Calculated properties

| Compound | Space group | System | Theory | a_iso(¹⁴N) [MHz] | Nitrogen-14 anisotropic hyperfine parameter (A∥ − a)/2 [MHz] | ¹⁴N nuclear quadrupole coupling constant [MHz] | EFG asymmetry parameter η | Local spin population from Voronoi analysis [electrons] | N_s↑ − N_s↓ in the atom's PAW sphere [electrons] |
|---|---|---|---|---|---|---|---|---|---|
| β-Si3N4 | P63/m | interstitial Ta, charge +1, spin 1, about S6 symmetry, nucleus: N with 3 Si at 1.73 to 1.74 Å, 3.29 Å from the atom with the most spin, mean of 6 alike | hybrid DFT (HSE06) | 1.91 | 0.47 | -2.32 | 0.12 | 0.028 | 0.001 |